According to r2SCAN, HgTi (P4/nmm) has a compression modulus of 94 GPa.